First-principles data

Within r2SCAN, ZrPdIn₂ (010) (Cmcm) (thickness t = 10.4 Å) is found to have a work function of 3.89 eV.
Within HSE06, the (10-10) surface of LiRhSe2 (P-3m1) (16.3 Å film) (remark: doubtful: it includes the strain energy of another functional's geometry) is found to have a surface energy of 0.80 J/m2.
Within r²SCAN+D3(BJ)-ATM, the (010) surface of Sc2Se3 (P21/m) (9.5 Å film) is found to have a surface energy of 0.90 J/m2.
Within HSE06, In substituting for Sn in SnSb4Se7 (P21/m) (1 in 4) is found to have a computed widest gap near the Fermi level of 0.615 eV and a computed gap between filled and empty levels of 0.000 eV.
Within HISS, CoPdSb₂ (101̄0) (P3̄m1) (thickness t = 10.3 Å) is found to have a work function of 4.82 eV.
CuAgIn₄As₂Te₄ (C222) was studied in r2SCAN, where its formation energy equals -0.37 eV/atom.
Within BEEF-vdW, Ag₇Cu₂ (100) (C2/m) (thickness t = 8.6 Å) is found to have a work function of 4.47 eV.
A neutral missing aluminum atom (v_{Al}) (site 2 of 3) in Ga₃Al₃As₅Sb (Pm) (24-atom host supercell) was studied in HSE06, where its computed widest gap near the Fermi level equals 0.283 eV and its computed gap between filled and empty levels equals 0.000 eV.
Within HSE06, a (112̄0)-cut slab of SrIn₂SnO₆ (roughly 11 angstroms thick, using the ordered phase's crystallographic axes, outermost oxygen atoms replaced by selenium) is found to have a computed smallest direct gap of 2.596 eV.
Within vdW-DF2, TaRhP (001) (Pnma) (thickness t = 10.7 Å) is found to have a work function of 4.68 eV.
La2HFCl4 (C2/m) was studied in DD-r²SCANH+SOC, where its computed band gap equals 7.07 eV.
Within r2SCAN, EuCa2Pb4 (Immm) is found to have a volume of 33.4 Å³/atom.
Within rev-vdW-DF2, Nb₅WMo₄ (101) (P4/mmm) (thickness t = 9.4 Å) is found to have a density of states within about 0.2 eV of the Fermi level of 0.939 states/eV per atom.
Within HSEsol, the (11-20) surface of SrYAu2Zn2 (P-3m1) (9.1 Å film) is found to have a computed band gap of 0.00 eV.
Within PBEsol, neutral antisite tellurium on the selenium sublattice (Te_{Se}) (next to 3 Mo) in a sheet of WMo₂Se₃Te₃ (27-atom host supercell) (remark: doubtful) is found to have an electron affinity of 3.55 eV.
HfCrAs (P31m) was studied in SOGGA, where its density of states within about 0.4 eV of the Fermi level equals 0.747 states/eV per atom.